Simulation summary

PBEsol+DMFT gives a neutral F vacancy defect (site 1 of 6) in Cu1 F11 Na1 Zr2 in P-1, #2 (30-atom supercell) a largest lasting moment of a d shell in the paramagnet of 0.976 μB and a largest instantaneous moment of a d shell of 0.994 μB.
PBEsol+DMFT predicts that a Pt dopant on a Fe site (next to 1 Al and 13 Fe) in Al1 Fe8 in I4/mmm, #139 (sublattice concentration 1/24) has a largest lasting moment of a d shell in the paramagnet of 2.140 μB and a largest instantaneous moment of a d shell of 2.521 μB.
PBEsol+DMFT predicts that CaPdO3 in Cmcm has a largest lasting moment of a d shell in the paramagnet of 0.023 μB and a largest instantaneous moment of a d shell of 1.115 μB.
PBEsol+DMFT predicts that a (11-20)-oriented slab of O1 V1 (around 9 angstroms thick, outermost oxygen swapped out for selenium) has a largest lasting moment of a d shell in the paramagnet of 0.475 μB, a largest instantaneous moment of a d shell of 1.852 μB and a mass enhancement of the quasiparticles of 1.642.
PBEsol+DMFT gives an As dopant on a P site in olivine-type CoPO4 (25% As doping) (remark: not the ground state) a largest lasting moment of a d shell in the paramagnet of 3.744 μB and a largest instantaneous moment of a d shell of 3.772 μB.
PBEsol+DMFT predicts that L12 TaRh3 in Pm-3m, #221 has a largest lasting moment of a d shell in the paramagnet of 0.058 μB, a largest instantaneous moment of a d shell of 1.263 μB and a mass enhancement of the quasiparticles of 1.130.
PBEsol+DMFT gives a Co dopant on an Al site in orthorhombic YAlO3 (sublattice concentration 1/8) a largest lasting moment of a d shell in the paramagnet of 3.685 μB and a largest instantaneous moment of a d shell of 3.722 μB.
PBEsol+DMFT predicts that a (0001)-oriented slab of Ni3 Rh2 (thickness ≈ 10 Å, indexed as {111} in the underlying cubic cell, Co substituted for the outermost Ni) has a largest lasting moment of a d shell in the paramagnet of 1.369 μB, a largest instantaneous moment of a d shell of 1.830 μB and a mass enhancement of the quasiparticles of 3.140.